First-principles data

- gas-phase dissociation Mo(allyl)(CO)2⁻ → Mo(CO)2⁻ + allyl: ωB97M-V//ωB97X-D3(BJ) (remark: not checked against measurements) dissociation energy at 0 K 3.56 eV
- a-SiO2 with an OH site density of 4.1 sites/nm², SiHCl3 adsorbed, 1.45 nm² surface unit cell: transition-state theory on HSE06-D3(BJ)//r2SCAN+rVV10 (remark: not checked against measurements; one patch of a glass that a learned potential made; the slab has a lower form) Arrhenius activation energy of molecular desorption (250 °C) 0.67 eV, log10 of the rate constant of molecular desorption in s⁻¹ (150 °C) 8.0, log10 of the rate constant of molecular desorption in s⁻¹ (250 °C) 9.6, log10 of the rate constant of molecular desorption in s⁻¹ (350 °C) 10.6, log10 of the rate constant of molecular desorption in s⁻¹ (450 °C) 11.3
- V_O defect in amorphous In-Ga-Zn oxide, In/Ga/Zn = 1/2/1, number of atoms: 171, sample index: 3, Fermi level: CBM, reference: ½O2: HSE (remark: a learned potential made the glass; not checked against measurements; corrected for the glass's own relaxation) formation energy at the most stable site (charge +2) 2.52 eV
- Cl_O in amorphous Ga-Zn oxide (Ga:Zn = 2:1), on a threefold O site with Ga neighbors at 1.84, 1.86 and 1.87 Å in the pristine host, Fermi energy at the conduction band edge, with respect to ½Cl2 and ½O2: DD-PBE0 (remark: a learned potential made the glass; not checked against measurements; one site in one model; the ion has left its site, so it's more like an interstitial near a neutral vacancy) formation energy (charge -1) 2.10 eV
- Mo(NtBu)2(NMe2)2 adsorbed on hydroxylated monoclinic ZrO2(-111), with 4.5 bridging OH per nm², undissociated, 0.56 molecules/nm²: RPBE-D3//r2SCAN+rVV10 (remark: not checked against measurements; a bond of the surface opens) adsorption energy (negative if bound) -1.85 eV
- adsorbed WF6 on β-Si3N4(0001) with surface densities of 6.0 nm⁻² OH and 6.0 nm⁻² NH, undissociated, 0.67 molecules/nm²: r2SCAN+rVV10 (remark: the surface is metastable, as it has a lower form; a bond of the surface opens) deformation energy of the surface 1.68 eV, deformation energy of the adsorbate 2.50 eV, interaction energy of the deformed adsorbate and surface -4.89 eV, nonlocal dispersion term of the adsorption energy -0.37 eV
- lone Co adatom on an Zr-doped Co(0001) surface (1/4 of top-layer sites substituted): r2SCAN+rVV10 (remark: not checked against measurements; the added element's arrangement is assumed) hopping diffusion barrier in the easiest direction 0.941 eV, barrier for exchange with a surface atom 1.493 eV
- stepped (000-1) surface of 4H-SiC (bilayer step height), all other surface sites capped by H, reaction SiHCl3(g) → SiHCl2* + Cl* (dissociative adsorption; SiHCl2 goes to the C atom and Cl to the Si atom) at an atom of a step's edge and a top atom bonded to it (bare Si and bare C), surface cell area 2.62 nm²: RPBE//r2SCAN+rVV10 (remark: not checked against measurements) adsorption energy before reaction (negative if bound) 0.23 eV, reaction energy (from the separated reactants to the product) -2.07 eV
- sixth transition state in the aqueous cleavage of the Si-N bond of Si(NH2)3-N(SiH3)2 (a cluster model of silicon nitride) by HF with H3O⁺, 3 further explicit waters, etchant at 1 mol/L, its parts already together, associative path; at this point: Si-N breaks: ωB97M-V/SMD//B3LYP-D4 Si-N Wiberg bond order (bond to the leaving group) 0.20, intrinsic atomic orbital charge on the central Si 1.79 e, intrinsic atomic orbital charge on the leaving N -1.13 e
- NiAl (Pm-3m, #221), isolated [111] nanowire with a diameter of 1.07 nm, made, 38 atoms/cell, cell formula Al19Ni19: RPBE on rescaled r2SCAN geometries (remark: this method missed its lab check on elements' work functions) work function 4.54 eV
- amorphous In-Ga mixed oxide with a molar In-to-Ga ratio of 1:2, Ga atom (bonded to 4 O; 3.99 Å from the defect) at an O vacancy (charge 0; the missing O was bonded to 2 In and 2 Ga; nearest metals Ga at 1.5 Å, In at 1.9 Å, In at 2.3 Å, Ga at 2.5 Å and Ga at 3.4 Å): LAK on r2SCAN geometries (remark: such values missed their lab check; a learned potential made the glass) quadrupole coupling C_Q of ⁷¹Ga 15.9 MHz
- Ca2Hg (Pnma, #62), crystal structure from r2SCAN, cell edges b, a, c in order of increasing length: HSE ballistic conductance per area (across the (001) plane) 0.268 ×10¹⁵ S/m², ballistic conductance per area (across the (100) plane) 0.294 ×10¹⁵ S/m², ballistic conductance per area (across the (010) plane) 0.444 ×10¹⁵ S/m², ballistic conductance per area (across the (110) plane) 0.417 ×10¹⁵ S/m², ballistic conductance per area (across the (101) plane) 0.290 ×10¹⁵ S/m², ballistic conductance per area (across the (011) plane) 0.420 ×10¹⁵ S/m²
- LuPdSn (P-62m, #189), relaxed using the r2SCAN functional: LAK product ρλ of resistivity and mean free path (constant mean free path, along a) 44.3 ×10⁻¹⁶ Ω m², product ρλ of resistivity and mean free path (constant mean free path, along c) 10.8 ×10⁻¹⁶ Ω m², product ρλ of resistivity and mean free path (constant mean free path, from the conductivity's mean over directions) 21.8 ×10⁻¹⁶ Ω m²
- monoclinic (P21/c) ZrO2 with N on 3.12% of the anion sites and F on 3.12% of the anion sites, unstrained Zr32O60N2F2 supercell: r2SCAN+rVV10 (remark: not checked against measurements) shortest edge of the pseudocubic cell 5.149 Å, middle edge of the pseudocubic cell 5.223 Å, longest edge of the pseudocubic cell 5.312 Å
- clean (001) face of HfO2 in the monoclinic phase, surface O atom (bonded to 4 Hf; 2.6 Å below the surface's top heavy atom; one of 4 alike): r2SCAN+rVV10 (remark: the surface is metastable, as it has a lower form) shortest bond length O-Hf 2.06 Å, longest bond length O-Hf 2.52 Å
- SiCl4 adsorbed on Si-terminated NiSi2(111) precovered with 2.6 Me-amd per nm², 1.54 nm² cell, Me-amd: N,N'-dimethylacetamidinate: rev-vdW-DF2 (remark: this method missed its lab check on clean surfaces) adsorption energy (negative if bound) -0.40 eV
- Ru4Al13 (C2/m, #12): rev-vdW-DF2 formation energy -0.51 eV/atom
- the gas-phase oxidative addition Ir(acac)(CO)2 + SiH4 → IrH(SiH3)(acac)(CO)2, acac: acetylacetonate: ωB97X-D3(BJ) activation entropy at 298 K and 1 bar (from separated reactants, singlet path) -134.1 J/(mol K), zero-point contribution to the activation enthalpy (from separated reactants, singlet path) 3.1 kJ/mol
- CoSi(100) slab with one Sn atom substituted at the Si site 3.0 Å below its Co/Si-terminated surface: RPBE on rescaled rev-vdW-DF2 geometries (remark: the same calculation in rev-vdW-DF2 missed its lab check on pure metals; the clean slab may be magnetic) substitution energy (Sn taken from solid α-Sn, Si returned to solid Si) 2.42 eV
- Ir(CO)3⁺ + CO dissociation channel of isolated Ir(CO)4⁺: ωB97M-V//ωB97X-D3(BJ) (remark: not checked against measurements; far from the other functionals) dissociation energy at 0 K 2.17 eV
- loss of one O atom from adsorbed OBO to the Ir(111) surface, leaving BO* and O*: rev-vdW-DF2 B-O distance in the transition state (breaking bond) 1.88 Å, magnitude of the transition state's imaginary frequency (rigid slab) 414 cm-1, net Bader charge on the adsorbate in the transition state -0.69 e, zero-point correction to the forward barrier -0.05 eV
- 2H-WSe2, lanthanum-on-tungsten substitution: DD-RSH-CAM (remark: the carriers may be the host's own; not converged with the cell's size; less sure for a partly filled d or f shell; this method missed its lab check) transition level above valence band (0/-1) 0.44 eV, transition level below conduction band (0/-1) 1.07 eV, transition level above valence band (-1/-2) 0.85 eV, transition level below conduction band (-1/-2) 0.66 eV
- amorphous indium gallium zinc oxide with an atomic ratio of In:Ga:Zn = 4:1:1, O atom (bonded to 2 In and 2 Ga; 3.66 Å from the defect) at an O vacancy holding one H (charge +1; as H on metal; the missing O was bonded to 2 In, 1 Ga and 1 Zn; nearest metals Ga at 2.0 Å, Zn at 2.2 Å, In at 2.4 Å, In at 2.6 Å and In at 2.8 Å): r²SCAN (remark: not checked against measurements; a learned potential made the glass; without the cell's charged background, about 0.2 eV higher per unit of positive charge; with the core hole its sign may differ) initial-state O 1s binding-energy shift (relative to its element's mean in the defect-free film) -0.03 eV, initial-state O 1s binding-energy shift (relative to the same atom without the defect) 0.08 eV
- aqueous cleavage of the In-O bond of In(OH)2(H2O)-OZn(OH)(H2O)2 (a cluster model of an oxide of In, Ga, Zn or Sn, such as IGZO or ITO) by HF2⁻, plus 3 explicit H2O, etchant conc. 1 M, route beginning with attachment of the incoming group to the metal: LC-ωPBE-D3(BJ)/SMD//B3LYP-D4 (remark: this method missed its lab check; includes the metal's uptake of water; the metal may hold too few waters; forms with a further bridge, which can be much lower, were left out) Gibbs energy of the third intermediate relative to the separated reactants (with the bond whole and a new group other than water on the metal, 25 °C) -14.4 kJ/mol, Gibbs energy of the fourth transition state relative to the separated reactants (In-O breaks, 25 °C) -10.1 kJ/mol, Gibbs energy of the product complex relative to the separated reactants (25 °C) -16.0 kJ/mol